A surface Rh atom (bonded to 9 Rh, and to O of the adsorbate; 0.1 Å above the adsorbate-free surface's top heavy atom; one of 2 alike) beside the adsorbed product of the step OMe* → H2C=O* + H* (earlier: OMe is adsorbed alone) on bare Rh(111) (coverage 1.01 per nm²) was studied in PBEsol ΔSCF on r2SCAN+rVV10 geometries (remark: the product may have lower forms), where its Rh 3d5/2 core-level binding energy (CLBE, Fermi-level reference, aligned to one measured peak) equals 307.01 eV and its ΔBE(Rh 3d5/2) vs. the substrate peak equals -0.20 eV.